DFT results

methylated amorphous SiO2 (a model of SiOCH), with 2.8 Si-CH3 and 1.4 OH per nm², reaction OH* + iPrOH → OiPr* + H2O (iPrOH = isopropanol), 1.45 nm² cell, gas at 10 Pa | transition-state theory on ωB97M-V//r²SCAN+rVV10 (remark: r2SCAN+rVV10 missed its lab check on sticking probabilities; one patch of a glass that a learned potential made; the slab may have a lower form) | log₁₀ of the net reaction rate per surface site (s⁻¹) at 150 °C, side reactions ignored: -7.9 | log₁₀ of the net reaction rate per surface site (s⁻¹) at 250 °C, side reactions ignored: -6.6 | log₁₀ of the net reaction rate per surface site (s⁻¹) at 350 °C, side reactions ignored: -5.7 | log₁₀ of the net reaction rate per surface site (s⁻¹) at 450 °C, side reactions ignored: -5.1
amorphous Si3N4, surface groups: 4.3 NH2/nm² + 4.3 NH/nm², reaction N-H* + Hf(NMe2)4 → N-Hf(NMe2)3* + HNMe2 (Hf(NMe2)4 = tetrakis(dimethylamido)hafnium) at a full inhibitor layer of CF3COOH (bound by CF3COOH + NH2* → C2O2F3* + NH3; 3.4 per nm²), less one molecule per cell,, lateral cell area 1.16 nm², under 10 Pa of gas | transition-state theory on optB88-vdW//r²SCAN+rVV10 (remark: not checked against measurements; its edge-sharing tetrahedra may be unusually reactive; one patch of a glass that a learned potential made; the slab has a lower form; with estimated vibrations) | log₁₀ of the net reaction rate per surface site (s⁻¹) at 150 °C, side reactions ignored: -2.8 | log₁₀ of the net reaction rate per surface site (s⁻¹) at 250 °C, side reactions ignored: -3.4 | log₁₀ of the net reaction rate per surface site (s⁻¹) at 350 °C, side reactions ignored: -3.8
a-HfO2 with an OH site density of 6.7 sites/nm², reaction Hf(NMe2)4 → HfC8H24N4(H)* (in which the surface's O-H bond parts, with what it took from the surface in brackets; Hf(NMe2)4 = tetrakis(dimethylamido)hafnium) at a full inhibitor layer of hexamethyldisilazane (bound by SiMe3(NHSiMe3) + H* → SiC3H9* + SiC3H11N; 2.5 per nm²), lateral cell area 1.19 nm², under 10 Pa of gas | transition-state theory on r²SCAN+rVV10 (remark: not checked against measurements; a product has no bond to the surface, and might desorb; one patch of a glass that a learned potential made; the product can fall back, so it assumes a further step that takes 1 s; with estimated vibrations) | log₁₀ of the net reaction rate per surface site (s⁻¹) at 150 °C, side reactions ignored: -14.0 | log₁₀ of the net reaction rate per surface site (s⁻¹) at 250 °C, side reactions ignored: -15.3 | log₁₀ of the net reaction rate per surface site (s⁻¹) at 350 °C, side reactions ignored: -16.2
bare Ru(0001) surface, reaction HfCpCl3 → C5H4Cl3Hf* + H* (by C-H scission; HfCpCl3 = trichloro(cyclopentadienyl)hafnium) at a full inhibitor layer of aniline (bound by aniline → C6H6N* + ½ H2; 1.9 per nm²), lateral cell area 1.57 nm², under 10 Pa of gas | transition-state theory on r²SCAN+rVV10 (remark: not checked against measurements; assumes that the H is carried off; with estimated vibrations) | log₁₀ of the net reaction rate per surface site (s⁻¹) at 150 °C, side reactions ignored: 1.3 | log₁₀ of the net reaction rate per surface site (s⁻¹) at 250 °C, side reactions ignored: 3.5 | log₁₀ of the net reaction rate per surface site (s⁻¹) at 350 °C, side reactions ignored: 4.0
bare TiN(100), reaction [C5H7O2]* + Mo(PhEt)2 → [C5H7O2]Mo(PhEt)* + PhEt (Mo(PhEt)2 = bis(ethylbenzene)molybdenum) at a full inhibitor layer of acetylacetone (enol) (bound by Hacac → C5H7O2* + ½ H2; 3.4 per nm²), 1.78 nm² cell, gas at 10 Pa | transition-state theory on r²SCAN+rVV10 (remark: not checked against measurements; a higher saddle may lie on the way; from a constrained structure, not a true saddle; the separated products may be too high; with estimated vibrations) | log₁₀ of the net reaction rate per surface site (s⁻¹) at 150 °C, side reactions ignored: -44.5 | log₁₀ of the net reaction rate per surface site (s⁻¹) at 250 °C, side reactions ignored: -36.3 | log₁₀ of the net reaction rate per surface site (s⁻¹) at 350 °C, side reactions ignored: -30.8
bare Cu(111), reaction Ru(EtCp)2 → Ru(EtCp)* + EtCp* (Ru(EtCp)2 = bis(ethylcyclopentadienyl)ruthenium) at a full inhibitor layer of 1-octanethiol (bound by OctSH → C8H17S* + ½ H2; 6.1 per nm²), less one molecule per cell,, 1.48 nm² cell, gas at 10 Pa | transition-state theory on rev-vdW-DF2//r²SCAN+rVV10 (remark: not checked against measurements; from a constrained structure, not a true saddle; the final products' energy is unknown; the inhibitors move aside, over an unknown barrier; with estimated vibrations) | log₁₀ of the net reaction rate per surface site (s⁻¹) at 150 °C, side reactions ignored: -69.5 | log₁₀ of the net reaction rate per surface site (s⁻¹) at 250 °C, side reactions ignored: -56.3 | log₁₀ of the net reaction rate per surface site (s⁻¹) at 350 °C, side reactions ignored: -47.3
bare W(110) surface, reaction HfCl4 → HfCl3* + Cl* at a full inhibitor layer of N,N-dimethylaniline (bound by PhNMe2 → C8H10N* + ½ H2; 2.0 per nm²), lateral cell area 1.48 nm², under 10 Pa of gas | transition-state theory on optB88-vdW//r²SCAN+rVV10 (remark: not checked against measurements; the product can fall back, so it assumes a further step that takes 1 s; with estimated vibrations) | log₁₀ of the net reaction rate per surface site (s⁻¹) at 150 °C, side reactions ignored: -5.1 | log₁₀ of the net reaction rate per surface site (s⁻¹) at 250 °C, side reactions ignored: -6.8 | log₁₀ of the net reaction rate per surface site (s⁻¹) at 350 °C, side reactions ignored: -8.0
amorphous Al2O3 with 7.2 OH per nm², reaction Mo(MeCp)(CO)2(NO) → Mo(MeCp)(CO)(NO)* + CO (Mo(MeCp)(CO)2(NO) = dicarbonyl(methylcyclopentadienyl)(nitrosyl)molybdenum), 1.11 nm² cell, gas at 10 Pa | transition-state theory on optB88-vdW//r²SCAN+rVV10 (remark: r2SCAN+rVV10 missed its lab check on sticking probabilities; one patch of a glass that a learned potential made; the slab has a lower form) | log₁₀ of the net reaction rate per surface site (s⁻¹) at 150 °C, side reactions ignored: -3.9 | log₁₀ of the net reaction rate per surface site (s⁻¹) at 250 °C, side reactions ignored: -3.6 | log₁₀ of the net reaction rate per surface site (s⁻¹) at 350 °C, side reactions ignored: -3.4 | log₁₀ of the net reaction rate per surface site (s⁻¹) at 450 °C, side reactions ignored: -3.3
bare Mo(110), reaction MoO2Cl2 → MoO2Cl2* (between the inhibitors) at a full inhibitor layer of ethanethiol (bound by EtSH → C2H5S* + ½ H2; 5.9 per nm²), 1.54 nm² cell, gas at 10 Pa | transition-state theory on r²SCAN+rVV10 (remark: not checked against measurements; from a constrained structure, not a true saddle; the adsorbed precursor is ionized, so this holds only at about one per cell; the inhibitors move aside, over an unknown barrier; the top may be a constrained point on the way into the layer; with estimated vibrations) | log₁₀ of the net reaction rate per surface site (s⁻¹) at 250 °C, side reactions ignored: 2.7 | log₁₀ of the net reaction rate per surface site (s⁻¹) at 400 °C, side reactions ignored: 2.0 | log₁₀ of the net reaction rate per surface site (s⁻¹) at 550 °C, side reactions ignored: 1.6
a-TiO2 with an OH site density of 4.1 sites/nm², reaction MoCl5 → MoCl4* + Cl* at a full inhibitor layer of 3-hexyne (bound by hexyne + H* → C6H11*; 2.7 per nm²), lateral cell area 1.46 nm², under 10 Pa of gas | transition-state theory on optB88-vdW//r²SCAN+rVV10 (remark: not checked against measurements; from a constrained structure, not a true saddle; one patch of a glass that a learned potential made; the product can fall back, so it assumes a further step that takes 1 s; with estimated vibrations) | log₁₀ of the net reaction rate per surface site (s⁻¹) at 250 °C, side reactions ignored: -6.9 | log₁₀ of the net reaction rate per surface site (s⁻¹) at 400 °C, side reactions ignored: -8.5 | log₁₀ of the net reaction rate per surface site (s⁻¹) at 550 °C, side reactions ignored: -9.5